- BaMo4O8(PO4)2 in I-42m, interstitial Ba: r²SCAN with HSE06 band edges (remark: further charges may be stable) (+2/+1) thermodynamic transition level above the valence band edge 2.20 eV, (+2/+1) thermodynamic transition level below the conduction band edge 1.01 eV